{"compound": "monoclinic Ba8Au2P (100)", "space_group": "No. 12", "system": "d_slab = 13.2 Å", "method": "r²SCAN", "work function Φ [eV]": 2.42}
{"compound": "tetragonal SrMgPt2Zn", "space_group": "No. 119", "system": "lanthanum on the strontium site, site fraction 1/5", "method": "r²SCAN+SOC", "electronic DOS in a window of about ±0.4 eV centered on the Fermi energy [states/eV per atom]": 0.368}
{"compound": "trigonal SnHgS2 (11-20)", "space_group": "No. 164", "system": "d_slab = 5.4 Å", "method": "TM", "remark": "doubtful: it includes the strain energy of another functional's geometry", "surface energy σ [J m-2]": 0.51}
{"compound": "orthorhombic Cd2Zn2S3Se", "space_group": "No. 38", "system": "neutral zinc-site vacancy, 32-atom cell, chemical potentials of the pure elements", "method": "PBEsol", "defect formation enthalpy ΔH_f [eV]": 3.70}
{"compound": "SrGe2O5", "space_group": "P-1", "system": "Al substituting for Ge (site 1 of 3), 1 in 8", "method": "HSE06", "energy of substitution [eV]": -1.32}
{"compound": "tetragonal CaYPt2", "space_group": "No. 123", "method": "PBEsol", "bulk modulus B [GPa]": 91}
{"compound": "orthorhombic W6PCl17", "space_group": "No. 44", "system": "neutral chlorine-site vacancy (site 2 of 8), simulation box of 24 atoms", "method": "HSE06+D3(BJ)", "remark": "doubtful: a hybrid seldom loses a moment, so this one has probably kept a false state from its start", "computed HOMO-LUMO gap [eV]": 0.000, "net spin magnetization integrated over the cell [Bohr magnetons]": 0.000, "maximum spin magnetic moment on a single atom [Bohr magnetons]": 0.620}
{"compound": "LaSF", "space_group": "P-6m2", "system": "Se substituting for F, 1 in 18", "method": "r²SCAN", "a [Å]": 4.170, "cell parameter along the c axis [Å]": 4.043, "average bond length at the dopant site (3 nearest neighbors) [Å]": 2.863, "ΔV_atom/V_atom [%]": 1.879}
{"compound": "hexagonal HfTe (11-20)", "space_group": "No. 187", "system": "d_slab = 7.4 Å", "method": "LDA", "CBM depth below vacuum [eV]": 3.81}
{"compound": "hexagonal Zr5Sn4", "space_group": "No. 193", "method": "HSE06", "electronic DOS in a window of about ±0.4 eV centered on the Fermi energy [states/eV per atom]": 0.443}
{"compound": "triclinic Cu2Co2Cl6IBr", "space_group": "No. 1", "method": "r²SCAN", "net magnetic moment μ [μB per atom]": 0.67}
{"compound": "monoclinic TiGeO4 (110)", "space_group": "No. 12", "system": "d_slab = 7.0 Å", "method": "r²SCAN", "ionization potential [eV]": 7.91}